Calculated properties

Within r2SCAN, Y₆C₂ON₂ [#12] is found to have a n(Y 4d) per atom summed over filled states of 1.7, an occupied Y 4d band centre relative to EF of -2.49 eV, a n(C 2p) per atom summed over filled states of 3.4, an occupied C 2p band centre relative to EF of -1.57 eV, a n(O 2p) per atom summed over filled states of 4.9 and an occupied O 2p band centre relative to EF of -5.20 eV.

Within r2SCAN+U, Tl4MoF7 [C2/m] is found to have a n(Tl 6s) per atom summed over filled states of 1.8, an occupied Tl 6s band centre relative to the VBM of -3.34 eV, a n(Tl 6p) per atom summed over filled states of 0.5, an occupied Tl 6p band centre relative to the VBM of -3.61 eV, a n(Mo 4d) per atom summed over filled states of 3.9 and an occupied Mo 4d band centre relative to the VBM of -2.49 eV.

Within r2SCAN+rVV10, C₈H₂₄FeN₂Se₁₀Sn₄ [#82] is found to have a n(N 2p) per atom summed over filled states of 2.3, an occupied N 2p band centre relative to the VBM of -8.32 eV, a n(H 1s) per atom summed over filled states of 0.6, an occupied H 1s band centre relative to the VBM of -7.09 eV, a n(Fe 3d) per atom summed over filled states of 6.3 and an occupied Fe 3d band centre relative to the VBM of -3.18 eV.

Cu₃Zn(P₂O₇)₂ [#14] was studied in r2SCAN+U, where its n(O 2p) per atom summed over filled states equals 5.1 and its occupied O 2p band centre relative to the VBM equals -3.15 eV.

Within r2SCAN, lead barysilite (Pb₃Si₂O₇) is found to have a n(Pb 6s) per atom summed over filled states of 1.8, an occupied Pb 6s band centre relative to the VBM of -5.87 eV, a n(Pb 6p) per atom summed over filled states of 1.0, an occupied Pb 6p band centre relative to the VBM of -3.40 eV, a n(Si 3p) per atom summed over filled states of 0.9 and an occupied Si 3p band centre relative to the VBM of -4.87 eV.

C₁₄H₁₂Cl₄Sn [#15] was studied in r2SCAN+rVV10, where its n(Cl 3p) per atom summed over filled states equals 5.3 and its occupied Cl 3p band centre relative to the VBM equals -2.93 eV.

Within r2SCAN, Rb₂SrMgH₆ [#225] is found to have a n(Rb 4p) per atom summed over filled states of 6.0, an occupied Rb 4p band centre relative to the VBM of -10.27 eV, a n(H 1s) per atom summed over filled states of 1.7 and an occupied H 1s band centre relative to the VBM of -1.08 eV.

Within r2SCAN, LaPtCuSn₂ [#11] is found to have a n(La 5d) per atom summed over filled states of 2.1, an occupied La 5d band centre relative to EF of -2.36 eV, a n(La 4f) per atom summed over filled states of 0.2, an occupied La 4f band centre relative to EF of -1.66 eV, a n(Pt 5d) per atom summed over filled states of 9.0 and an occupied Pt 5d band centre relative to EF of -3.76 eV.

Within r2SCAN+rVV10, K₄CdBi₂ [#20] is found to have a n(Bi 6p) per atom summed over filled states of 4.6 and an occupied Bi 6p band centre relative to the VBM of -0.80 eV.

CeMgSi₂ [#141] was studied in r2SCAN, where its n(Ce 5d) per atom summed over filled states equals 2.4, its occupied Ce 5d band centre relative to EF equals -2.53 eV, its n(Ce 4f) per atom summed over filled states equals 1.2, its occupied Ce 4f band centre relative to EF equals -0.41 eV, its n(Si 3p) per atom summed over filled states equals 3.1 and its occupied Si 3p band centre relative to EF equals -3.32 eV.

Within r2SCAN+rVV10, C₈H₇N₃ [#14] is found to have a n(C 2p) per atom summed over filled states of 2.8, an occupied C 2p band centre relative to the VBM of -4.54 eV, a n(H 1s) per atom summed over filled states of 0.7, an occupied H 1s band centre relative to the VBM of -6.01 eV, a n(N 2p) per atom summed over filled states of 3.4 and an occupied N 2p band centre relative to the VBM of -3.93 eV.

Within r2SCAN, Pt₆SnSb [#123] is found to have a n(Pt 5d) per atom summed over filled states of 9.1, an occupied Pt 5d band centre relative to EF of -3.78 eV, a n(Sn 5s) per atom summed over filled states of 1.4, an occupied Sn 5s band centre relative to EF of -8.83 eV, a n(Sn 5p) per atom summed over filled states of 2.5 and an occupied Sn 5p band centre relative to EF of -5.81 eV.

Within r2SCAN, Sc6InBi [P4/mmm] is found to have a n(Bi 6s) per atom summed over filled states of 1.7, an occupied Bi 6s band centre relative to EF of -11.82 eV, a n(Bi 6p) per atom summed over filled states of 4.0 and an occupied Bi 6p band centre relative to EF of -3.57 eV.

NdPt₂ [#227] was studied in r2SCAN, where its n(Nd 5d) per atom summed over filled states equals 2.2, its occupied Nd 5d band centre relative to EF equals -3.22 eV, its n(Pt 5d) per atom summed over filled states equals 8.9 and its occupied Pt 5d band centre relative to EF equals -3.58 eV.

spinel Co₂FeS₄ was studied in r2SCAN, where its n(Co 3d) per atom summed over filled states equals 7.7, its occupied Co 3d band centre relative to the VBM equals -2.19 eV, its n(Fe 3d) per atom summed over filled states equals 6.4, its occupied Fe 3d band centre relative to the VBM equals -3.17 eV, its n(S 3p) per atom summed over filled states equals 4.6 and its occupied S 3p band centre relative to the VBM equals -4.37 eV.

Within r2SCAN, Li2ZrSnSe4 [P2/m] is found to have a n(Zr 4d) per atom summed over filled states of 2.6, a n(Sn 5s) per atom summed over filled states of 1.8, an occupied Sn 5s band centre relative to EF of -5.88 eV, a n(Sn 5p) per atom summed over filled states of 1.7, a n(Se 4p) per atom summed over filled states of 4.8 and an occupied Se 4p band centre relative to EF of -3.42 eV.